amorphous oxide of Ga and Zn in the atomic ratio 2:1, Ga atom (bonded to 4 O at 1.83 to 1.87 Å) (the lower in coupling of 2 such), defect-free, quenched sample 3 by HSE06 on r²SCAN geometries (remark: such values missed their lab check; a learned potential made the glass) => ⁷¹Ga quadrupolar coupling constant C_Q -16.8 MHz
wurtzite AlN in P63mc, Ge on Al's site next to interstitial H, charge +1, spin 1/2, about Cs symmetry, nucleus: N with 4 Al at 1.89 to 1.93 Å and 1 H at 2.10 Å, 2.1 Å from the atom with the most spin by HSE06 hybrid DFT (remark: this charge is never the stable one) => ¹⁴N isotropic hyperfine coupling constant 13.6 MHz, nitrogen-14 anisotropic hyperfine parameter (A∥ − a)/2 3.78 MHz, ¹⁴N quadrupole coupling constant e²qQ/h 0.24 MHz, asymmetry parameter of the electric-field-gradient (EFG) tensor 0.21, site spin magnetisation (Voronoi-cell integration) 0.068 electrons, s-orbital spin population in the atom's PAW sphere 0.005 electrons
O₂ on fluorinated cubic bixbyite In₂O₃(111) at 10.1 F nm⁻², coverage 0.56 per nm², intact by r²SCAN+rVV10 (remark: one of several forms of this termination) => energy cost of deforming the surface to its adsorbed geometry 0.02 eV, distortion energy of the adsorbate, E_dist,ads 0.00 eV, interaction energy between the distorted adsorbate and distorted surface -0.32 eV, nonlocal dispersion contribution to the adsorption energy -0.13 eV, adsorption ΔZPE 0.03 eV, highest adsorbate harmonic frequency 1612 1/cm
amorphous Ga-Zn oxide (Ga:Zn = 1:1), O atom (neighbours Ga at 1.81 Å (which has 4 O), Zn at 1.90 Å (4 O), Zn at 1.98 Å (4 O)), defect-free, quenched sample 5, 1 eV broadening, energy scale calibrated to ZnO's measured peak by LAK with a full core hole on r²SCAN geometries (remark: such values missed their lab check; a learned potential made the glass) => oxygen K-edge photoabsorption onset (defined by σ reaching 0.25 Mb) 532.23 eV, centroid energy of the O K-edge absorption spectrum between 528 and 548 eV 538.46 eV, position of the only O K-edge absorption peak 536.4 eV